DFT results

With G0W0+BSE, we obtain for Cd2YPO6 (space group R-3) an index of refraction n at a wavelength of 589 nm accounting for electron-hole attraction of 2.094.